DFT results

| Crystal | Symmetry | System | Theory | Remark | Calculated band gap E_g [eV] | measured |
|---|---|---|---|---|---|---|
| CaAg6Ge2 | P4/mmm, no. 123 | -1% (001) biaxial strain | HSE12s | - | 0.00 | - |
| CaSF | C2/m, no. 12 | - | AM05 | - | 2.47 | - |
| LaZnPTe | R-3m, no. 166 | - | HSE06+D3(BJ) | - | 0.53 | - |
| CH2ClI | Pna2_1, no. 33 | +0.5% (001) biaxial strain | HSE06+D3(BJ) | - | 4.71 | - |
| Pb4SSe2Te | I-42m, no. 121 | - | r²SCAN | - | 0.73 | - |
| YMgAsO | P4/nmm, no. 129 | - | HSE | - | 1.74 | - |
| C2H4S2 | Pna21 | at 4.5 GPa | HISS | - | 3.05 | - |
| Cd6S2SeTe3 | P3m1, no. 156 | uniaxial strain ∥ [0001]: +2% | SOGGA11-X | - | 2.42 | - |
| DyCsSe2 | R-3m, no. 166 | - | HSE | doubtful: the run may have ended in a false, metastable or unconverged electronic or spin state | 0.00 | - |
| H2Zn2O3 | P-3m1, no. 164 | - | HSE06+D3(BJ) | - | 3.35 | - |
| Mg2MnCl6 | C2/m, no. 12 | opposite spins on successive (001) layers | rMS-RPBEl | - | 2.85 | - |
| ScPtPdCu | Pmmm, no. 47 | - | PBEsol+SOC | - | 0.00 | - |
| MgZnV2O6 | Amm2, no. 38 | magnetic ordering: UUD | r2SCAN0 | - | 5.22 | - |
| Mg2Pb3SSe4 | R3m | - | r²SCAN | - | 0.89 | - |
| ZnGeAs2 | Fdd2, no. 43 | - | GGA-PBEsol | - | 0.16 | ZnGeAs2 (chalcopyrite, I-42d): band gap = 1.15 eV (at Γ) |
| MgLiCuGeSTe3 | P1, no. 1 | - | r2SCANh | - | 1.41 | - |
| Sb3Ga3N5As | P3m1, no. 156 | under 2 GPa pressure | HSE06+D3(BJ) | - | 0.00 | - |
| MnTiCl6 | R-3 | +1.12% shear strain between [11-20] and [0001] | HLE17 | - | 1.81 | - |
| ZrIn6 | Fm-3m | - | WC | - | 0.00 | - |
| Y3PdIn5 | P-62m | +0.75% uniaxial strain along [1-100] | r2SCAN+SOC | - | 0.00 | - |
| AuGaS2 | I-42d, no. 122 | - | MN12-SX | - | 0.97 | - |
| Al5As4Sb | I-4, no. 82 | uniaxial strain ∥ [001]: +1.5% | GGA-PBEsol | - | 1.19 | - |
| Ni2SSe2 | R-3m, no. 166 | under 6 GPa pressure | HSEsol | - | 0.00 | - |
| Pb3Ge5Se2Te6 | Cm, no. 8 | uniaxial strain ∥ [100]: -0.5% | r²SCAN | - | 0.59 | - |
| Gd2B3C2 | Cmmm, no. 65 | uniaxial [001] strain of +1.5%, laterally clamped | r2SCAN-L | - | 0.00 | - |
| Ge4SSeTe2 | R3m, no. 160 | 10% unlike-species pairs, R3m ordering | GGA-PBEsol | - | 0.18 | - |
| MnCoNi2Al4 | P4/mmm | - | HISS | - | 0.00 | - |
| YC | P-6m2 | - | HISS+SOC | - | 0.00 | - |
| Si2CN4 | Aea2, no. 41 | -3% (010) biaxial strain | HSE | - | 5.79 | - |
| Pb5SnSe6 | P-3m1, no. 164 | - | LAK | - | 0.76 | - |
| alpha-NbPd3 | - | - | HSE | - | 0.00 | - |
| RbAgSiCl6 | P312 | - | HSE | - | 4.28 | - |